Compound, Symmetry, System, Functional, Energy to give off solid In [eV per In atom], First-stage gravimetric indium release capacity [%]
HfIn, P4/mmm, species: In, r²SCAN, 0.36, 15.7